{"compound": "O/CoSi2(110) adlayer system with atomic O on the mixed Co/Si termination", "system": "A = 1.21 nm²", "method": "optB88-vdW//rev-vdW-DF2", "remark": "not checked against measurements", "mean formation energy per adsorbate (0.8 per nm², against O2(g)) [eV]": -3.82, "mean formation energy per adsorbate (2.5 per nm², against O2(g)) [eV]": -3.80, "mean formation energy per adsorbate (4.9 per nm², against O2(g)) [eV]": -3.79}
{"compound": "I/NiSi(111) adlayer system with atomic I on the mixed Ni/Si termination", "system": "A = 1.16 nm²", "method": "rev-vdW-DF2", "remark": "not checked against measurements; at best metastable in rev-vdW-DF2", "mean formation energy per adsorbate (8.6 per nm², against I2(g)) [eV]": -0.92}
{"compound": "adsorbed CH on the (0001) surface of cobalt", "system": "A = 0.85 nm²", "method": "rev-vdW-DF2", "remark": "not checked against measurements", "mean formation energy per adsorbate (18.8 per nm², against CH4(g) and H2(g)) [eV]": 1.38}
{"compound": "adsorbed BH on the (111) surface of platinum", "system": "A = 1.29 nm²", "method": "optB88-vdW//rev-vdW-DF2", "remark": "the surface itself rearranges; at best metastable in rev-vdW-DF2", "mean formation energy per adsorbate (21.8 per nm², against BH3(g) and H2(g)) [eV]": -1.06, "mean formation energy per adsorbate (22.5 per nm², against BH3(g) and H2(g)) [eV]": -1.03}
{"compound": "an adlayer of atomic H on Ru(0001)", "system": "1.02 nm² cell", "method": "r2SCAN+rVV10//rev-vdW-DF2", "mean formation energy per adsorbate (15.7 per nm², against H2(g)) [eV]": -0.66, "mean formation energy per adsorbate (17.7 per nm², against H2(g)) [eV]": -0.57, "mean formation energy per adsorbate (21.6 per nm², against H2(g)) [eV]": -0.44, "mean formation energy per adsorbate (23.6 per nm², against H2(g)) [eV]": -0.40}
{"compound": "an adlayer of C2H5 on Al/Ir-terminated IrAl(110)", "system": "1.02 nm² cell", "method": "r2SCAN+rVV10//rev-vdW-DF2", "remark": "not checked against measurements", "mean formation energy per adsorbate (1.0 per nm², against CH4(g) and H2(g)) [eV]": 1.11, "mean formation energy per adsorbate (2.0 per nm², against CH4(g) and H2(g)) [eV]": 1.08, "mean formation energy per adsorbate (2.9 per nm², against CH4(g) and H2(g)) [eV]": 1.07, "mean formation energy per adsorbate (3.9 per nm², against CH4(g) and H2(g)) [eV]": 1.09, "mean formation energy per adsorbate (4.9 per nm², against CH4(g) and H2(g)) [eV]": 1.08, "mean formation energy per adsorbate (5.9 per nm², against CH4(g) and H2(g)) [eV]": 1.10}
{"compound": "atomic P adlayer on Si-terminated Mo3Si(110)", "system": "A = 1.35 nm²", "method": "optB88-vdW//rev-vdW-DF2", "remark": "not checked against measurements", "mean formation energy per adsorbate (0.7 per nm², against PH3(g) and H2(g)) [eV]": -1.25, "mean formation energy per adsorbate (3.0 per nm², against PH3(g) and H2(g)) [eV]": -1.25, "mean formation energy per adsorbate (5.9 per nm², against PH3(g) and H2(g)) [eV]": -0.95, "mean formation energy per adsorbate (8.9 per nm², against PH3(g) and H2(g)) [eV]": -0.84, "mean formation energy per adsorbate (10.3 per nm², against PH3(g) and H2(g)) [eV]": -0.74, "mean formation energy per adsorbate (11.8 per nm², against PH3(g) and H2(g)) [eV]": -0.63}
{"compound": "an adlayer of atomic Ni on Si-terminated NiSi2(111)", "system": "1.15 nm² cell", "method": "RPBE//rev-vdW-DF2", "remark": "not checked against measurements; the surface itself rearranges; may be far too high, as forms that rebuild the surface were set aside", "mean formation energy per adsorbate (23.4 per nm², against Ni(s)) [eV]": -0.07}
{"compound": "CHC adlayer on the Si-terminated TiSi(210) surface (b < c < a)", "system": "A = 0.97 nm²", "method": "RPBE//rev-vdW-DF2", "remark": "not checked against measurements; the surface itself rearranges", "mean formation energy per adsorbate (6.2 per nm², against CH4(g) and H2(g)) [eV]": 3.91, "mean formation energy per adsorbate (7.2 per nm², against CH4(g) and H2(g)) [eV]": 4.03, "mean formation energy per adsorbate (9.2 per nm², against CH4(g) and H2(g)) [eV]": 4.15}
{"compound": "an adlayer of atomic F on Mo(111)", "system": "1.2 nm² cell", "method": "optB88-vdW//rev-vdW-DF2", "remark": "the surface itself rearranges", "mean formation energy per adsorbate (17.5 per nm², against F2(g)) [eV]": -3.60, "mean formation energy per adsorbate (20.0 per nm², against F2(g)) [eV]": -3.53}
{"compound": "an adlayer of atomic H on Al-terminated γ-TiAl(110)", "system": "1.37 nm² cell", "method": "RPBE//rev-vdW-DF2", "remark": "not checked against measurements", "mean formation energy per adsorbate (13.1 per nm², against H2(g)) [eV]": -0.20, "mean formation energy per adsorbate (17.5 per nm², against H2(g)) [eV]": -0.13, "mean formation energy per adsorbate (21.9 per nm², against H2(g)) [eV]": -0.07, "mean formation energy per adsorbate (23.4 per nm², against H2(g)) [eV]": -0.06}
{"compound": "an adlayer of tmm on Al-terminated RuAl(100)", "system": "1.07 nm² cell, tmm: trimethylenemethane", "method": "rev-vdW-DF2", "remark": "not checked against measurements", "mean formation energy per adsorbate (0.9 per nm², against CH4(g) and H2(g)) [eV]": 2.56, "mean formation energy per adsorbate (1.9 per nm², against CH4(g) and H2(g)) [eV]": 2.52, "mean formation energy per adsorbate (2.8 per nm², against CH4(g) and H2(g)) [eV]": 2.55, "mean formation energy per adsorbate (3.7 per nm², against CH4(g) and H2(g)) [eV]": 3.03}
{"compound": "surface-bound OH on the mixed Co/Si-terminated (100) plane of CoSi", "system": "A = 1.17 nm²", "method": "optB88-vdW//rev-vdW-DF2", "remark": "not checked against measurements; the surface itself rearranges; at best metastable in rev-vdW-DF2", "mean formation energy per adsorbate (11.9 per nm², against H2O(g) and H2(g)) [eV]": -0.66, "mean formation energy per adsorbate (15.4 per nm², against H2O(g) and H2(g)) [eV]": -0.38}
{"compound": "an adlayer of (CH3)3CN on Si-terminated TaSi2(10-12)", "system": "2.04 nm² cell", "method": "RPBE//rev-vdW-DF2", "remark": "not checked against measurements; lies above a mixture of thinner and denser layers in rev-vdW-DF2", "mean formation energy per adsorbate (3.4 per nm², against CH4(g), NH3(g) and H2(g)) [eV]": 4.14}
{"compound": "an adlayer of acac on Si-terminated IrSi(011) (axes b < a < c)", "system": "1.57 nm² cell, acac: acetylacetonate", "method": "optB88-vdW//rev-vdW-DF2", "remark": "not checked against measurements", "mean formation energy per adsorbate (0.6 per nm², against CH4(g), H2O(g) and H2(g)) [eV]": 3.43, "mean formation energy per adsorbate (1.3 per nm², against CH4(g), H2O(g) and H2(g)) [eV]": 3.39, "mean formation energy per adsorbate (1.9 per nm², against CH4(g), H2O(g) and H2(g)) [eV]": 3.29, "mean formation energy per adsorbate (2.5 per nm², against CH4(g), H2O(g) and H2(g)) [eV]": 3.29, "mean formation energy per adsorbate (3.2 per nm², against CH4(g), H2O(g) and H2(g)) [eV]": 3.78, "mean formation energy per adsorbate (5.1 per nm², against CH4(g), H2O(g) and H2(g)) [eV]": 4.41}
{"compound": "an adlayer of OH on Hf/N-terminated HfN(100)", "system": "1.03 nm² cell", "method": "r2SCAN+rVV10//rev-vdW-DF2", "remark": "not checked against measurements; the surface itself rearranges; lies above a mixture of thinner and denser layers in rev-vdW-DF2; the program warned about an electronic state", "mean formation energy per adsorbate (10.7 per nm², against H2O(g) and H2(g)) [eV]": -2.00}